DFT results

When a 2D sheet of Sc4S3Se3 is calculated with PBEsol, the conduction band minimum below the vacuum level is 5.04 eV.

When a 2D sheet of Sn3Ge5S4Se4 (strained +3% along both in-plane axes) is calculated with LDA+SOC (remark: doubtful), the conduction band minimum below the vacuum level is 4.23 eV.

We ran PBEsol on a sheet of VReS4 and found that its conduction band minimum below the vacuum level is 4.56 eV.

When a 2D sheet of HfSSe (strained +0.8% along both in-plane axes) is calculated with PBEsol, the conduction band minimum below the vacuum level is 5.02 eV.

When a sheet of ScGeSbTe4 is calculated with PBE+D2 (remark: doubtful), the conduction band minimum below the vacuum level is 4.36 eV.

When a 2D sheet of boron arsenide is calculated with PBE, the conduction band minimum below the vacuum level is 4.15 eV.

We ran HSE06@PBE on a 2D sheet of Ge2SeTe (strained +6% along both in-plane axes) and found that its conduction band minimum below the vacuum level is 3.73 eV.

We ran r2SCAN on a 2D sheet of thallium gallium diselenide (remark: doubtful) and found that its conduction band minimum below the vacuum level is 4.18 eV.

We ran PBE on a 2D sheet of Al4TeSe2S (strained +6% along both in-plane axes) (remark: doubtful) and found that its conduction band minimum below the vacuum level is 4.17 eV.

We ran PBE0@PBE on a sheet of Sn2SSe and found that its conduction band minimum below the vacuum level is 2.83 eV.

We ran PBEsol on a sheet of WMoS4 and found that its conduction band minimum below the vacuum level is 4.01 eV.

When a 2D sheet of molybdenum(VI) oxide (strained +1% along both in-plane axes) is calculated with PBE, the conduction band minimum below the vacuum level is 6.48 eV.